GdOF in R-3m by r2SCAN shifted to the HSE06 gap -> refractive index at 589 nm (across c) 1.85, refractive index at 589 nm (along c) 1.82 [measured: GdOF (phase not stated): refractive index 1.8 (at 589 nm)]
Au17Sc2 in #166 by DFT-r2SCAN -> states at the Fermi level 0.39 per eV per atom
SSr2Te in #194 by r2SCAN+rVV10 -> volume 32.0 Å³ per atom
CaLi2O4Ti in #121 by DFT-r2SCAN -> formation energy -2.93 eV per atom